Within HSE06, Sc5BTe4 [I4/m] is found to have a sizes of the largest moments within atomic spheres (Sc) of 0.14 μB.

Rb6HBr3Cl2 [C2/m] was studied in r2SCAN+rVV10, where its volume equals 36.3 Å³ per atom.

Within r2SCAN, RbCdIn6 [P4/mmm] is found to have a nearest neighbours (In–In) of 2.88 Å, a nearest neighbours (Cd–In) of 3.00 Å and a nearest neighbours (Rb–In) of 3.91 Å.

Y3RhPd2In3 [P-62m] was studied in r2SCAN, where its electrons per atom (filled shells, Y 4d) equals 2.0, its band centre from the Fermi level (filled shells, Y 4d) equals -2.29 eV, its electrons per atom (filled shells, Rh 4d) equals 8.5, its band centre from the Fermi level (filled shells, Rh 4d) equals -2.21 eV, its electrons per atom (filled shells, Pd 4d) equals 9.3 and its band centre from the Fermi level (filled shells, Pd 4d) equals -3.39 eV.